Computed values

DFT (PBEsol) gives SrMg2Pt in R3m, No. 160 an electrical resistivity at 300 K of 19.8 μΩ-cm. r2SCAN meta-GGA gives SrCaRhGa in R3m, No. 160 an electrical resistivity at 300 K of 25.9 μΩ-cm. r2SCAN meta-GGA gives Sc2TeSe in P63/mmc an electrical resistivity at 300 K of 46.4 μΩ-cm. r2SCAN meta-GGA gives Ta2NbMoP4 in Pmm2, No. 25 an electrical resistivity at 300 K of 24.0 μΩ-cm.